[B3LYP-D4/C-PCM] second transition state in the aqueous cleavage of the Si-O bond of SiF3-OAl(OH)3⁻ (a cluster model of a silicate of Al) by OH⁻, 3 further explicit waters, etchant at 1 mol/L, associative path; at this point: 2 H transfers (remark: continuum solvation is poor at so high a charge): Si-O distance (bond to the leaving group) = 1.608 Å, magnitude of the imaginary frequency = 792 cm-1
[B3LYP-D4/C-PCM] third intermediate in the aqueous cleavage of the Si-O bond of Si(C(CH3)3)(OH)2-OSiH3 (a cluster model of a low-k film or a silane's monolayer) by H3PO4, 3 further explicit waters, etchant at 1 mol/L, associative path; at this point: adduct: Si-O distance (bond to the leaving group) = 2.053 Å
[B3LYP-D4/C-PCM] second transition state in the aqueous cleavage of the Si-O bond of Si(NH2)(OH)2-OSiH3 (a cluster model of silicon oxynitride) by H2PO4⁻, 3 further explicit waters, etchant at 1 mol/L, associative path; at this point: Si-O breaks and H transfer: Si-O distance (bond to the leaving group) = 2.213 Å, magnitude of the imaginary frequency = 116 cm-1
[B3LYP-D4/C-PCM] the first transition state in the aqueous cleavage of the Si-O bond of Si(CH3)(OH)2-OSiH3 (a cluster model of a low-k organosilicate) by HF, 2 further explicit waters, etchant at 1 mol/L, associative path; at this point: Si-F forms and 2 H transfers: Si-O distance (bond to the leaving group) = 1.742 Å, magnitude of the imaginary frequency = 470 cm-1, Si-F distance (forming bond) = 1.871 Å, angle between the forming bond and the bond to the leaving group = 173 degrees
[B3LYP-D4/C-PCM] INT3 of Si-O bond hydrolysis in the Si(OH)3-OSi(OSiH3)3 cluster model of SiO2 in water, 3 further explicit waters, in pure water, associative path; at this point: adduct: Si-O distance (bond to the leaving group) = 1.974 Å
[B3LYP-D4/C-PCM] second intermediate in Si–O bond cleavage of SiH2(GeH3)-OH (SiGe cluster model) by HF in water, 3 further explicit waters, etchant at 1 mol/L, associative path; at this point: adduct: Si-O distance (bond to the leaving group) = 2.202 Å, Si-F distance (new bond) = 1.700 Å, angle between the new bond and the bond to the leaving group = 175 degrees
[B3LYP-D4/C-PCM] second transition state of Si-O bond rupture in the wet etching of SiO2 by aqueous HF2⁻ (cluster model SiF3-OSi(OH)3), 6 further explicit waters, etchant at 1 mol/L, associative path; at this point: Si-F forms and H transfer: Si-O distance (bond to the leaving group) = 1.672 Å, magnitude of the imaginary frequency = 106 cm-1, Si-F distance (forming bond) = 2.676 Å, angle between the forming bond and the bond to the leaving group = 79 degrees
[B3LYP-D4/C-PCM] second intermediate in the aqueous cleavage of the Si-O bond of Si(NH2)3-OSiH3 (a cluster model of silicon oxynitride) by HF with HCl, 3 further explicit waters, etchant at 1 mol/L, its parts already together, associative path; at this point: adduct: Si-O distance (bond to the leaving group) = 1.713 Å, Si-F distance (new bond) = 1.712 Å, angle between the new bond and the bond to the leaving group = 93 degrees
[B3LYP-D4/C-PCM] the first transition state in the aqueous cleavage of the Si-O bond of Si(OSiH3)(OH)2-OSiH3 (a cluster model of SiO2) by F⁻, 2 further explicit waters, etchant at 1 mol/L, associative path; at this point: Si-F forms: Si-O distance (bond to the leaving group) = 1.653 Å, magnitude of the imaginary frequency = 133 cm-1, Si-F distance (forming bond) = 2.124 Å, angle between the forming bond and the bond to the leaving group = 83 degrees
[B3LYP-D4/C-PCM] first intermediate in the cleavage of the Si–O bond of the SiO2 cluster model SiF3-OSiF3 by H3PO4 in aqueous solution, 3 further explicit waters, etchant at 1 mol/L, associative path; at this point: adduct: Si-O distance (bond to the leaving group) = 1.669 Å
[ωB97X-D3(BJ)] the product complex of the gas-phase ligand exchange Rh(hfac)(CO)2 + SiH3N(CH3)2 → Rh(N(CH3)2)(CO)2 + SiH3OC(CF3)(CHC(CF3)(O)), singlet; hfac: hexafluoroacetylacetonate: Si-O distance (bond that the reaction forms) = 1.85 Å, Si-O Mayer bond order (bond that the reaction forms) = 1.15
[B3LYP-D4/C-PCM] the first transition state in the aqueous cleavage of the Si-O bond of Si(OH)3-OB(OH)3⁻ (a cluster model of borosilicate glass) by H3PO4 with H3O⁺, 3 further explicit waters, etchant at 1 mol/L, its parts already together, associative path; at this point: Si-O forms: Si-O distance (bond to the leaving group) = 1.653 Å, magnitude of the imaginary frequency = 112 cm-1, Si-O distance (forming bond) = 2.147 Å, angle between the forming bond and the bond to the leaving group = 85 degrees